formula & system & functional & remark & stable defect charge at EF − EV = 0, with EV that of a-In₃GaZn₂O₈ [e] & stable charge state at the CBM of amorphous In₃GaZn₂O₈ [e] \\
\hline
Ga_Hf near the a-HfO₂/a-In₃GaZn₂O₈ interface & within a-In₃GaZn₂O₈, 0.1 Å beyond interface 1, first shell of 6 O & HSE06 hybrid DFT & one site in one model; shallow levels aren't counted & 1 & -1 \\